| Formula | Theory | Remark | ΔE$_{hop}$, easy direction [eV] |
|---|---|---|---|
| single Ru adatom on Cu(111) with Al in a quarter of its top layer | r2SCAN+rVV10 | not checked against measurements; functionals disagree on its spin; the added element's arrangement is assumed | 0.109 |